r2SCAN-D4//ωB97X-D3(BJ) run on gas-phase ion-pair formation e⁻ + Rh(EtCp)(C2H4)2 → Rh(C2H4)2⁺ + EtCp⁻ + e⁻ (remark: not checked against measurements; a ground state's spin is unsure) finished: thermochemical threshold energy at 0 K = 8.65 eV
B2GP-PLYP-D3(BJ)//ωB97X-D3(BJ) run on electron-attachment-induced cleavage of vapor-phase TeHI into neutral TeH and the atomic iodine anion (remark: not checked against measurements) finished: thermochemical threshold energy at 0 K = -1.36 eV
PBE0-D3(BJ)//ωB97X-D3(BJ) run on gas-phase dissociative electron attachment e⁻ + EtCpH → C6H7 (SMILES [CH2]C1=CC=CC1) + CH3⁻, parent molecule: 1-ethylcyclopentadiene (remark: not checked against measurements) finished: thermochemical threshold energy at 0 K = 2.88 eV
ωB97M-V//ωB97X-D3(BJ) run on gas-phase ion-pair formation e⁻ + SnMe3(CH2SiMe3) → SnMe3⁻ + CH2SiMe3⁺ (rearranged) + e⁻ (remark: not checked against measurements) finished: thermochemical threshold energy at 0 K = 7.83 eV
r2SCAN-D4//ωB97X-D3(BJ) run on electron-attachment-induced dissociation of gaseous NbO into O⁻ and a neutral niobium atom (remark: not checked against measurements) finished: thermochemical threshold energy at 0 K = 6.04 eV
B2GP-PLYP-D3(BJ)//ωB97X-D3(BJ) run on gas-phase dissociative electron attachment e⁻ + GaMe(OMe)2 → GaMe(OMe) + OCH3⁻ (remark: not checked against measurements) finished: thermochemical threshold energy at 0 K = 2.40 eV
B2GP-PLYP-D3(BJ)//ωB97X-D3(BJ) run on electron capture by gaseous Ga(O₂CH)₂ with loss of O₂CH and rearrangement of the resulting Ga(O₂CH)⁻ ion (remark: not checked against measurements) finished: thermochemical threshold energy at 0 K = 2.43 eV
ωB97M-V//ωB97X-D3(BJ) run on gas-phase ion-pair formation e⁻ + Ru(allyl)Cl(CO)3 → Ru(allyl)(CO)3⁺ + Cl⁻ + e⁻ (remark: not checked against measurements) finished: thermochemical threshold energy at 0 K = 6.59 eV
B2GP-PLYP-D3(BJ)//ωB97X-D3(BJ) run on gas-phase dissociative ionization e⁻ + Hacnac → CH3NHC(CH3)CHCO + CH3⁺ + 2 e⁻, parent molecule: 4-methylamino-3-penten-2-one (remark: this method's mean absolute error is over its lab check's limit) finished: thermochemical threshold energy at 0 K = 13.34 eV
B2GP-PLYP-D3(BJ)//ωB97X-D3(BJ) run on gas-phase DI channel e⁻ + InF₂ → 2e⁻ + InF⁺ + F (remark: not checked against measurements) finished: thermochemical threshold energy at 0 K = 12.51 eV
PBE0-D3(BJ)//ωB97X-D3(BJ) run on gas-phase ion-pair formation e⁻ + Sn(tBu)(NMe2) → Sn(NMe2)⁻ + tBu⁺ + e⁻ (remark: not checked against measurements) finished: thermochemical threshold energy at 0 K = 7.81 eV
CCSD(T)//ωB97X-D3(BJ) run on TaF₂Cl₂⁻ formation by electron attachment to gas-phase TaF₃Cl₂ with loss of a neutral fluorine atom (remark: not checked against measurements) finished: thermochemical threshold energy at 0 K = 3.63 eV
PBE0-D3(BJ)//ωB97X-D3(BJ) run on reaction (CH₂SiH₃)₂(g) + e⁻ → SiH₃CHCH₂SiH₃⁺(g) + H⁻(g) + e⁻, parent molecule: 1,4-disilabutane (remark: not checked against measurements) finished: thermochemical threshold energy at 0 K = 10.33 eV
PBE0-D3(BJ)//ωB97X-D3(BJ) run on gas-phase ion-pair formation e⁻ + NEtMe → CH3NCHCH3⁺ + H⁻ + e⁻, parent molecule: ethylmethylaminyl radical (remark: not checked against measurements) finished: thermochemical threshold energy at 0 K = 9.26 eV
B2GP-PLYP-D3(BJ)//ωB97X-D3(BJ) run on electron-attachment-induced cleavage of vapor-phase C₂F₅COF into neutral CF₂CF₂CFO and the atomic fluorine anion, parent molecule: pentafluoropropionyl fluoride (remark: not checked against measurements) finished: thermochemical threshold energy at 0 K = 1.84 eV
r2SCAN-D4//ωB97X-D3(BJ) run on gas-phase ion-pair formation e⁻ + Al(O)Me → AlMe⁺ + O⁻ + e⁻ (remark: not checked against measurements) finished: thermochemical threshold energy at 0 K = 11.49 eV
CCSD(T)//ωB97X-D3(BJ) run on reaction WO₂S(g) + e⁻ → WOS⁺(g) + O⁻(g) + e⁻ (remark: not checked against measurements) finished: thermochemical threshold energy at 0 K = 13.25 eV
PBE0-D3(BJ)//ωB97X-D3(BJ) run on gas-phase ion-pair formation e⁻ + Co(CO)(NO)(SMe2) → Co(CO)(SMe2)⁺ + NO⁻ + e⁻ (remark: not checked against measurements) finished: thermochemical threshold energy at 0 K = 7.48 eV
r2SCAN-D4//ωB97X-D3(BJ) run on electron-attachment-induced dissociation of CH₂ClCH₂Cl gas into the CH₂Cl⁻ anion and neutral CH₂Cl, parent molecule: 1,2-dichloroethane (remark: not checked against measurements) finished: thermochemical threshold energy at 0 K = 2.84 eV
B2GP-PLYP-D3(BJ)//ωB97X-D3(BJ) run on O⁺ fragment ion production via e⁻ + SnOI₂ → SnI₂ + O⁺ + 2e⁻ in the gas phase (remark: not checked against measurements) finished: thermochemical threshold energy at 0 K = 16.20 eV
ωB97M-V//ωB97X-D3(BJ) run on electron-attachment-induced cleavage of vapor-phase IrO₂I₂ into neutral IrOI₂ and the atomic oxygen anion (remark: not checked against measurements) finished: thermochemical threshold energy at 0 K = 1.76 eV
PBE0-D3(BJ)//ωB97X-D3(BJ) run on the gas-phase dissociative ionization e⁻ + Mo(EtCp)(CO)2 → Mo(CO)2 + EtCp⁺ + 2 e⁻ (remark: not checked against measurements; a ground state's spin is unsure) finished: thermochemical threshold energy at 0 K = 12.13 eV
ωB97M-V//ωB97X-D3(BJ) run on Cl⁺ fragment ion production via e⁻ + MoClBr → MoBr + Cl⁺ + 2e⁻ in the gas phase (remark: not checked against measurements) finished: thermochemical threshold energy at 0 K = 16.89 eV
CCSD(T)//ωB97X-D3(BJ) run on gas-phase dissociative electron attachment e⁻ + SiCl3(NMe2) → SiCl2(NMe2) + Cl⁻ (remark: not checked against measurements) finished: thermochemical threshold energy at 0 K = 1.22 eV